Calculations on Sr vacancy in Li4SrP2 in R-3m with r2SCAN with HSE06 band edges (remark: further charges may be stable) yield an E(2+/0) - E_VBM of 0.26 eV, an E_CBM - E(2+/0) of 1.39 eV, an E(0/2-) - E_VBM of 0.28 eV and an E_CBM - E(0/2-) of 1.37 eV.
With r2SCAN with HSE06 band edges, we obtain for the LaZn4/AlGaSb2(001) interface (remark: this method failed its lab check) an n-type Schottky barrier height of 0.17 eV and a p-type Schottky barrier height of 0.68 eV.
Calculations on Au vacancy in CuAuIn2S4 in Fmm2 with HSE06 yield an E(+/0) - E_VBM of 0.05 eV and an E_CBM - E(+/0) of 1.70 eV.
With r2SCAN+U+rVV10 shifted to the HSE06 gap, we obtain for MnO8S2 in P-1 a calculated excess of the optical onset over the energy gap of 0.13 eV, a direct absorption edge (α = 10 μm⁻¹) of 2.78 eV, a direct absorption coefficient at 589 nm of 0.00 per μm and an ideal solar cell efficiency η (thickness L = 0.5 μm, direct absorption) of 7.9 %.
With r2SCAN, we obtain for a neutral Sb monovacancy (V_Sb) in GeSb3Zr5 in P63/mcm (Sb-rich) a formation energy before relaxation of 3.61 eV.
Calculations on Ga on Ge's site in GeS in P21/m with DD-RSH-CAM (remark: The perfect crystal gains by a distortion that a defect or a carrier set off in another calculation, so it is probably unstable at 0 K, and these numbers are for the undistorted form) yield an E(+/0) - E_VBM of 0.01 eV, an E_CBM - E(+/0) of 0.38 eV, an E(0/-) - E_VBM of 0.04 eV and an E_CBM - E(0/-) of 0.35 eV.
Calculations on electron carriers in yttrium tungsten boride (Y3WB7) in Cmcm with r2SCAN + SOC (remark: The undoped crystal's own electrons and holes change the coefficient by 10 μV/K or more up to 10²¹ per cm³ at 300 K, up to 10²¹ at 600 K and up to 10²¹ at 900 K, and the second set's often at heavier doping and lower temperature too. Those values hang on the overlap, and on giving electrons and holes the same relaxation time. r2SCAN can close a real gap. HSE06 gives these bands no gap) yield a Seebeck coefficient S at T = 600 K and doping concentration 1e+19 cm⁻³ of -8 μV K⁻¹.
Calculations on O incorporated on the P sublattice (O_P) in zincblende InP with HSE06 yield a zero-phonon line energy E_ZPL for capture of a hole by the defect with charge 0 of 1.08 eV, a lattice reorganization energy λ (h⁺ capture, initial q = 0) of 0.16 eV, an average phonon energy ⟨ħω⟩ for hole trapping at a defect of charge 0 of 26 meV, a luminescence band maximum for radiative capture of a hole by the defect with charge 0 of 0.92 eV and a PL FWHM (300 K, hole capture, initial charge 0) of 0.22 eV.
With HSE06 + SOC, we obtain for electron carriers in silver copper vanadium selenide (AgCu2VSe4) in P-42m a Seebeck coefficient S at T = 600 K and doping concentration 1e+18 cm⁻³ of -782 μV K⁻¹, a Seebeck coefficient S at T = 600 K and doping concentration 1e+19 cm⁻³ of -584 μV K⁻¹, a Seebeck coefficient S at T = 600 K and doping concentration 1e+20 cm⁻³ of -388 μV K⁻¹ and a Seebeck coefficient S at T = 600 K and doping concentration 1e+21 cm⁻³ of -202 μV K⁻¹.
Calculations on interstitial Mg in Mg4ZnO5 in C2/m with r2SCAN with HSE06 band edges (remark: further charges may be stable) yield a number of unpaired electrons (q = +2) of 0.00, a number of unpaired electrons (q = +1) of 1 and a number of unpaired electrons (q = 0) of 0.00.
With r2SCAN, we obtain for the La-Y-Al compound LaY2Al2 in P4/mbm a principal component of the electric field gradient at the lanthanum site of 24.1 ×10²¹ V/m², an electric field gradient asymmetry η at the lanthanum nucleus of 0.00, an absolute value of the nuclear quadrupole coupling constant of lanthanum of 120 MHz, a highest-frequency La NQR line of 25.8 MHz, a principal component of the electric field gradient at the yttrium site of 6.47 ×10²¹ V/m² and an electric field gradient asymmetry η at the yttrium nucleus of 0.76.
With HSE06 + SOC, we obtain for holes in ordered SrHf0.75Zr0.25O3 in P-1 a (S²σ/τ)_max at T = 900 K of 56 ×10¹⁰ W/(m K² s).
With r2SCAN shifted to the HSE06 gap, we obtain for lithium platinum oxide (Li5PtO4) in P-1 a direct absorption coefficient at 589 nm of 37 per μm.
Calculations on a Bi2Te2Se(0001)/Ag5SbS4(110) heterostructure with r2SCAN+rVV10 with HSE06 band edges (remark: this method missed its lab check) yield a conduction band discontinuity ΔEc (positive if higher in Bi2Te2Se) of -0.66 eV.
Calculations on the 197Au Mössbauer effect in Mn-Pd-Au compound MnPd3Au2 in Cmmm with r2SCAN yield a Mössbauer quadrupole splitting of gold of -0.60 mm/s, a principal component of the electric field gradient at the gold site of -5.38 ×10²¹ V/m² and an electric field gradient asymmetry η at the gold nucleus of 0.53.
With r2SCAN, we obtain for tantalum gold aluminum carbide (Ta4AuAlC2) in P-6m2 a principal component of the electric field gradient at the gold site of -39.1 ×10²¹ V/m², an electric field gradient asymmetry η at the gold nucleus of 0.00, an absolute value of the nuclear quadrupole coupling constant of gold of 517 MHz and a highest-frequency Au NQR line of 259 MHz.
With r2SCAN, we obtain for a neutral Zr vacancy in Ca2Zr7O16 in R-3 (site 18f at 0.0 0.37 0.89, Zr-rich) a formation energy before relaxation of 18.18 eV and a total moment difference (final − initial) of 2 μB.
Calculations on the Pt-In-Ga compound Pt2In2Ga in Immm with r2SCAN yield a principal component of the electric field gradient at the platinum site of -16.5 ×10²¹ V/m² and an electric field gradient asymmetry η at the platinum nucleus of 0.03.
Calculations on Mn incorporated on the Sc sublattice (Mn_Sc) in C3N6Sc2 in R-3c (in equilibrium with the phases into which the crystal would decompose) with r2SCAN with HSE06 band edges yield a defect formation energy of the +1 charge state for EF at the valence band edge of -0.26 eV and a defect formation energy of the 0 charge state for EF at the valence band edge of 1.28 eV.
Calculations on lanthanum iridium indium germanide (LaIr4In2Ge4) in I-42m with r2SCAN yield an absolute value of the nuclear quadrupole coupling constant of iridium of 249 MHz and a highest-frequency Ir NQR line of 125 MHz.
With r2SCAN+rVV10, we obtain for Au2GeS3 in Cmc21 a principal component of the electric field gradient at the gold site of -43.4 ×10²¹ V/m², an electric field gradient asymmetry η at the gold nucleus of 0.36, an absolute value of the nuclear quadrupole coupling constant of gold of 574 MHz and a highest-frequency Au NQR line of 293 MHz.
Calculations on SrAu2In2 in I4/mmm with r2SCAN yield a principal component of the electric field gradient at the gold site of -11.3 ×10²¹ V/m² and an electric field gradient asymmetry η at the gold nucleus of 0.00.
Calculations on a Bi2O2Te(103)/InP(110) heterostructure with r2SCAN+rVV10 with HSE06 band edges yield a conduction band discontinuity ΔEc (positive if higher in Bi2O2Te) of -0.89 eV.
With r2SCAN with HSE06 band edges, we obtain for Cl incorporated on the O sublattice (Cl_O) in rutile O2Ti in P42/mnm (in the growth that favours it most) (remark: further charges may be stable) a defect formation energy with EF halfway between the VBM and CBM of 0.53 eV.